crystal, functional, remark, result
Zn0.67In0.24Sn0.09O1.21 glass, r2SCAN with HSE06's shift, a learned potential made the glass, refractive index at 633 nm 2.138
a-Ti0.6Si0.25Zr0.15Ox, r2SCAN+rVV10, a learned potential made the glass, density (d) 3.588 g/cc; tensile modulus 92.3 GPa; cation coordination number (mean) 5.15; average bond distance 1.898 Å; ΔE_f -3.24 eV/atom
As26S74 glass, r2SCAN with HSE06's shift, a learned potential made the glass, refractive index at 1550 nm 2.365
"Ta2O5-Ga2O3 glass (37 mol% Ga2O3, balance Ta2O5)", r²SCAN, a learned potential made the glass, total dielectric constant (electronic + ionic) 14.3
Si0.42Ti0.32Ge0.26O2 glass, r2SCAN with HSE06's shift, a learned potential made the glass, calculated optical gap E_opt from Tauc extrapolation 4.64 eV; refractive index at 633 nm 1.758
amorphous Sc50Ta33Hf17 oxide, r2SCAN+rVV10, a learned potential made the glass, density (d) 6.561 g/cc; tensile modulus 124 GPa; cation coordination number (mean) 6.01; average bond distance 2.069 Å; ΔE_f -3.51 eV/atom
amorphous Zr39Hf37Al24 oxide, r2SCAN+rVV10, a learned potential made the glass, density (d) 6.707 g/cc; tensile modulus 143 GPa; cation coordination number (mean) 6.13; average bond distance 2.066 Å; ΔE_f -3.59 eV/atom
"ZrO2-GeO2-PbO glass (25 mol% GeO2 and 9 mol% PbO, balance ZrO2)", r²SCAN, a learned potential made the glass, total dielectric constant (electronic + ionic) 18.6